First-principles data

diamond cubic Si (Fd-3m), Au on Si's site next to Sn on Si's site, net spin 1 μB at charge 0 and 0 μB at charge -1 / HSE06 hybrid DFT (remark: such values missed their lab check) / emission width at 0 K (electron capture at charge 0): 0.10 eV / emission width at 0 K (hole capture at charge -1): 0.10 eV
4H-SiC, pair made of magnesium on the silicon site and a carbon interstitial, on the quasi-cubic site of Si, net spin 0 μB at charge 0 and 1 μB at charge -1 / HISS (remark: such values missed their lab check) / emission width at 0 K (hole capture at charge -1): 0.41 eV